{"formula": "Sc2Ga3AlN6", "sg": "Cmmm", "case": "(010) surface, 12.8 Å film", "xc": "HSE06 hybrid DFT", "calculated band gap [eV]": 1.55}
{"formula": "Tl2PtCl6", "sg": "Fm-3m", "case": "(111) surface, 22.4 Å film", "xc": "r2SCAN+SOC", "calculated band gap [eV]": 1.76}
{"formula": "Ba3Mg2Zn", "sg": "P4/mmm", "xc": "HSEsol", "calculated band gap [eV]": 0.00}
{"formula": "TiWMoAl", "sg": "F-43m", "case": "(110) surface, 4.4 Å film", "xc": "SOGGA", "calculated band gap [eV]": 0.00}
{"formula": "Sc6Ag5AuAl6", "sg": "P3", "xc": "HISS", "calculated band gap [eV]": 0.00}
{"formula": "Y5Bi4S (001) surface", "sg": "I4/m", "case": "6.1 Å slab", "xc": "HSE03", "calculated band gap [eV]": 0.00}
{"formula": "HfSnS2Te2", "sg": "P2/m", "case": "sheet, 2 layers", "xc": "HSE06+D3(BJ)", "calculated band gap [eV]": 0.00}
{"formula": "Ca2ZrO4 (100) surface", "sg": "Pbam", "case": "14.2 Å slab", "xc": "HISS", "calculated band gap [eV]": 4.33}
{"formula": "Sc7Co2S2", "sg": "Imm2", "case": "(010) surface, 13.5 Å film", "xc": "r2SCAN+rVV10", "calculated band gap [eV]": 0.00}
{"formula": "BaNbRhAs2 (100) surface", "sg": "I-4m2", "case": "12.2 Å slab", "xc": "HSE06 hybrid DFT", "calculated band gap [eV]": 0.00}
{"formula": "CaMn2NP", "case": "(100)-oriented film, slab thickness of about 7 Å, indexed in the ordered cell, Mn atoms nearest the surface replaced with Fe", "xc": "HSE06 hybrid DFT", "calculated band gap [eV]": 0.00}
{"formula": "In2AlSb3 (010) surface", "sg": "Imm2", "case": "20.3 Å slab", "xc": "DFT-LDA", "remark": "doubtful: the result may owe much to the strain of another method's geometry", "calculated band gap [eV]": 0.45}